First-principles data

a-SiO₂ between two TiN(001) contacts (1.7 extra O/nm²), added O atom (bonded to 1 Si at 1.71 Å and 1 Ti at 1.78 Å with an angle of 110°; 2.0 Å into the amorphous SiO2 from the electrode's outer plane) at interstitial O (2.0 Å into the amorphous SiO2 from the electrode's outer plane) in a stack; PBEsol ΔSCF on r2SCAN geometries (remark: atoms' shifts narrowly missed their lab check; one small model of the interface; the shift's zero is unsure by a few tenths of an eV); core-level O 1s binding-energy shift (relative to the mean line 3 to 5.5 Å from the metal in the amorphous SiO2 without the defect) -2.64 eV; initial-state part of the O 1s shift (relative to the mean line 3 to 5.5 Å from the metal in the amorphous SiO2 without the defect) -0.89 eV; final-state (screening) part of the O 1s shift (relative to the mean line 3 to 5.5 Å from the metal in the amorphous SiO2 without the defect) -1.75 eV